DFT results

## Zn10Ti7ZrHf2 (space group I4mm)
PBEsol results
polycrystalline transverse sound velocity: 2.675 km/s
Debye temperature ΘD from the average sound velocity: 356.0 K

## RbCsBr2F2 (space group Cmcm)
SevenNet-l3i5 (machine-learned potential) results
polycrystalline transverse sound velocity: 1.276 km/s
Debye temperature ΘD from the average sound velocity: 135.7 K

## Ru5TiSi4(1 1 0) (space group P4/mmm), 8.3 Å film
r2SCAN results
work function: 4.8 eV

## Ni5Al (space group P-62m), (10-10) surface, 11.2 Å film
PBEsol+DMFT results
largest paramagnetic-state d-shell local moment at long times: 0.439 μB
highest instantaneous on-site magnetic moment of the d electrons: 1.020 μB
quasiparticle mass enhancement factor m*/mb: 2.165

## ordered Ge0.125Si0.875 (space group R-3m), Mg at the Si position (next to 6 Si), 1 in 28
r2SCAN results
length of lattice vector a: 4.903 Å
unit-cell edge length c: 25.36 Å
average bond length at the dopant site (6 nearest neighbors): 2.690 Å
relative change in volume per atom: 2.060 %

## Ag2GeTe3(0 1 0) (space group Cc), 6.7 Å film
HSEsol+SOC results
calculated band gap: 0.6 eV
experiment: bulk Ag2GeTe3 (phase not stated): band gap = 0.25 eV (electrical)

## CdMgSSe (space group Cm), neutral vacant Mg site (next to 3 S and 1 Se), 36-atom cell
HISS results
calculated widest DOS gap near the Fermi level EF: 1.952 eV
total spin moment per cell: 2 μB
maximum local spin moment: 0.605 μB

## WV2Ge6 (space group C222)
r2SCAN results
volume per atom: 15 Å^3/atom

## FeTa5(1 1 0) (space group P4/mmm), 4.5 Å film
HISS results
remark: doubtful
work function: 4.7 eV

## Pt4IrSc5 (space group P4/mmm), neutral vacant Ir site, 40-atom cell
r2SCAN results
density of states within about 0.4 eV of the Fermi energy: 0.588 states/eV per atom

## Ta3NbW4 (space group Pmmm), Sc substituting for Ta (site 1 of 2), 8.33% Sc
r2SCAN results
density of states within about 0.4 eV of the Fermi energy: 0.791 states/eV per atom

## Ba2CaPt7B2 (space group C2/m), neutral Pt interstitial, 36-atom cell, from the pure elements
r2SCAN results
ΔEf: 3.8 eV

## CaCu2Sb2O4Se2 (space group C2/m), Ge substituting for Sb, 1 in 8
HSE06+D3(BJ) results
density of states within about 0.4 eV of the Fermi energy: 0.202 states/eV per atom

## CoYBN (space group P4/nmm), neutral vacant Y site, 32-atom cell, from the pure elements
PET-OMat-S (machine-learned potential) results
ΔEf: 4.7 eV

## Hf2As (space group P31m), Sb at the As position (site 1 of 2), 1 in 9
r2SCAN results
length of lattice vector a: 7.287 Å
unit-cell edge length c: 3.799 Å
average bond length at the dopant site (9 nearest neighbors): 2.840 Å
relative change in volume per atom: 1.863 %

## Al4ScY3 (space group Im-3m)
SevenNet-0 (machine-learned potential) results
bulk modulus: 66 GPa

## GaPdSc, (001)-oriented film, about 8 Å thick, with Al for the outermost Ga
optPBE-vdW results
density of states within about 0.2 eV of the Fermi energy: 0.788 states/eV per atom

## RuFrF6(11-20) (space group R-3m), 12.2 Å film
HISS results
remark: doubtful: it includes the strain energy of another functional's geometry
surface energy γ: 0.1 J/m2

## Sn3ZnPt4Ca2 (space group P-4m2), neutral vacant Sn site (5-fold site), 30-atom cell
BEEF-vdW results
density of states within about 0.4 eV of the Fermi energy: 0.490 states/eV per atom

## Sn3In8(1 0 0) (space group C2/m), 10.2 Å film
r2SCAN results
work function: 3.9 eV

## Nb2TaTiC3 (space group R3m)
PBEsol results
density of states within about 0.4 eV of the Fermi energy: 0.460 states/eV per atom

## AlRu2Si (space group P4/mmm), Ir at the Ru position, 1 in 16
MVS results
density of states within about 0.4 eV of the Fermi energy: 0.350 states/eV per atom

## CuGaTe2, (110) film, about 8 Å thick, with Se for the outermost Te
HSE06 results
ionization potential (IP): 5.5 eV

## Sc4Sb3Te (space group Cmmm), neutral B interstitial, 32-atom cell, from the pure elements
WC results
remark: doubtful: it includes the strain energy of another functional's geometry
ΔEf: 2.2 eV

## Ti6C5(1 1 0) (space group C2/m), 8.7 Å film
r2SCAN results
density of states within about 0.2 eV of the Fermi energy: 0.419 states/eV per atom

## VSiTe (space group P4/nmm)
HSE06+D3(BJ) results
calculated band gap: 0.0 eV

## MnCuSrTe3(0 1 0) (space group P21/m), 8.3 Å film
HISS results
calculated band gap: 0.0 eV

## Sr6Rh2Ag (space group P-31m), (11-20) surface, 11.0 Å film
PBEsol results
work function: 2.4 eV

## SnCrO2 (space group R-3m), neutral vacant Cr site, 28-atom cell
MS-PBEl results
density of states within about 0.4 eV of the Fermi energy: 0.282 states/eV per atom
spin polarisation in the vicinity of the Fermi level: 63.78 %
total spin moment per cell: 16.1 μB
maximum local spin moment: 2.710 μB

## Mn3Ge (space group P63/mmc)
HISS results
density of states within about 0.2 eV of the Fermi energy: 0.357 states/eV per atom
spin polarisation in the vicinity of the Fermi level: -27.29 %
maximum local spin moment: 3.623 μB
experiment: ordered moment = 2 μB (hexagonal, for Mn, neutron diffraction)

## Cu2SiSe3(1 0 0) (space group Cmc21), 17.2 Å film
HISS results
conduction band minimum below the vacuum level: 3.4 eV

## MoW2TaAs6 (space group Cm), neutral vacant W site (8-fold site), 30-atom cell
HSE06 results
density of states within about 0.4 eV of the Fermi energy: 0.318 states/eV per atom